First-principles data

IrPtNi2Al4 (I4mm, #107) / PBEsol / lowest q = 0 optical phonon frequency ν_opt (minus sign if imaginary) 92.76 cm⁻¹
LaMnRuP2 (I-4m2, #119) / PBEsol / lowest q = 0 optical phonon frequency ν_opt (minus sign if imaginary) 122.5 cm⁻¹